First-principles data

We ran PW91 on Cd4SeTe3 [Cm] (biaxial ε_∥ = -2.4%, (100) plane) and found that its electron band mass is 0.06 m_0.
When AlVO4 [I-4m2] (biaxial ε_∥ = +0.5%, (100) plane) is calculated with PW91 (remark: doubtful), the electron band mass is 0.43 m_0.
When Mg4HfZrO8 [C2/m] (on the lattice of Mg4HfTiO8) is calculated with r2SCAN+rVV10, the electron band mass is 1.04 m_0.
When HfZrGeSiO8 [I-4] (+1.6% equibiaxial strain in (001), other strain components zero) is calculated with DFT (PBE) (remark: doubtful), the electron band mass is 1.64 m_0.
When θ-Al2O3 (+4.5% [010]/[100] shear strain) is calculated with AM05, the electron band mass is 0.38 m_0.
When Janus SnSSe [P3m1] is calculated with optB88-vdW, the electron band mass is 0.33 m_0.
We ran rSCAN on MgSiN2 [R3m] (biaxial ε_∥ = +3%, (0001) plane) and found that its electron band mass is 0.26 m_0.
We ran PW91 on ScInN2 [P3m1] and found that its electron band mass is 0.20 m_0.